First-principles data

## InGa<sub>2</sub>AlO<sub>6</sub> [Cm], uniaxially strained by +2% along [001]
LDA results
harmonic average of the effective mass of holes over crystal directions: 2.907 m_0

## Sr<sub>2</sub>ZrTiO<sub>6</sub> [I4/m], +0.75% isotropic strain within the (001) plane
GGA-PBE results
volume per atom: 13 Å3/atom

## ordered PdGe<sub>0.5</sub>Si<sub>0.5</sub> [P2<sub>1</sub>], +1.2% isotropic strain within the (001) plane
GGA-PBEsol results
longest Pd bond length in the first coordination shell: 3.075 Å
ε<sub>⊥</sub> (normal to the (001) plane): -2.131 %

## TaReS<sub>3</sub>Se [P3m1]
PBE+D3(BJ) results
near-Fermi-level density of states (DOS, window half-width ≈ 0.4 eV): 0.631 states/eV per atom
degree of spin polarisation around E<sub>F</sub>: 4.80 %
largest single-site spin moment (m<sub>max</sub>): 0.358 μB